First-principles data

compound  system  functional  remark  result
amorphous InGaZnO4 of low density (4.75 g/cm³)  O atom (bonded to 1 In, 1 Ga and 1 Zn; 3.14 Å from the defect) at an O vacancy holding one H (charge +1; as H on metal; the missing O was bonded to 2 In and 1 Ga; nearest metals Ga at 1.7 Å, In at 2.2 Å, In at 2.3 Å, Ga at 3.0 Å and Zn at 3.1 Å)  HSE06 on r²SCAN geometries  such values missed their lab check; a learned potential made the glass  quadrupole coupling C_Q of ¹⁷O -3.93 MHz
In-Zn-O in the amorphous phase (In:Zn at. ratio 1:5)  O atom (bonded to 2 In and 2 Zn at 1.95 to 2.49 Å), quenched structure 6, no defects  DFT-r2SCAN  such values missed their lab check; a learned potential made the glass; the sign means little, as η is near 1  quadrupole coupling C_Q of ¹⁷O 1.90 MHz; field-gradient asymmetry η 0.93
a-In–Ga–Zn–O with cation ratio In:Ga:Zn = 1:3:6  O atom (bonded to 2 Ga and 1 Zn at 1.84 to 2.09 Å), quenched structure 7, no defects  DFT-r2SCAN  such values missed their lab check; a learned potential made the glass  quadrupole coupling C_Q of ¹⁷O 5.60 MHz; field-gradient asymmetry η 0.56
In-Ga-O in the amorphous phase (In:Ga at. ratio 1:5)  O atom (bonded to 1 In and 2 Ga; 3.12 Å from the defect) (the lower in coupling of 2 such) at interstitial H (charge -1; as a hydroxyl; nearest metals Ga at 2.4 Å, In at 2.6 Å, Ga at 2.7 Å, Ga at 2.9 Å and Ga at 2.9 Å)  LAK on r²SCAN geometries  such values missed their lab check; a learned potential made the glass; metals trap two of the electrons, and in HSE06 such forms are almost never as stable as charge +1  quadrupole coupling C_Q of ¹⁷O 2.78 MHz
amorphous In-Zn oxide (In:Zn = 5:1)  O atom (bonded to 3 In; 3.07 Å from the defect) at an O vacancy holding one H (charge -1; as H on metal; the missing O was bonded to 4 In; nearest metals In at 2.0 Å, In at 2.2 Å, In at 2.3 Å, In at 2.4 Å and Zn at 3.3 Å)  DFT-r2SCAN  such values missed their lab check; a learned potential made the glass; it may ionize in a larger cell; metals trap two of the electrons, and in HSE06 such forms are almost never as stable as charge +1  quadrupole coupling C_Q of ¹⁷O 4.70 MHz; field-gradient asymmetry η 0.65
a-In–Ga–Zn–O with cation ratio In:Ga:Zn = 4:1:1  O atom (bonded to 2 In and 1 Ga; 3.93 Å from the defect) at interstitial H (charge -1; as H on metal; nearest metals Ga at 1.6 Å, In at 2.8 Å, In at 3.1 Å, In at 3.3 Å and Ga at 3.3 Å)  DFT-r2SCAN  such values missed their lab check; a learned potential made the glass; usually not the lowest form at this charge  quadrupole coupling C_Q of ¹⁷O 3.75 MHz; field-gradient asymmetry η 0.45
amorphous In2O3  O atom (bonded to 3 In at 2.08 to 2.23 Å), defect-free, quenched sample 7  DFT-r2SCAN  such values missed their lab check; a learned potential made the glass  quadrupole coupling C_Q of ¹⁷O -3.48 MHz; field-gradient asymmetry η 0.55
amorphous In-Ga-Zn oxide (In:Ga:Zn = 3:2:1)  O atom (bonded to 2 In and 1 Ga; 3.36 Å from the defect) at an O vacancy holding one H (charge +1; as H on metal; the missing O was bonded to 3 In; nearest metals In at 2.0 Å, In at 2.5 Å, In at 3.2 Å, In at 3.3 Å and Ga at 3.5 Å)  LAK on r²SCAN geometries  such values missed their lab check; a learned potential made the glass  quadrupole coupling C_Q of ¹⁷O 5.55 MHz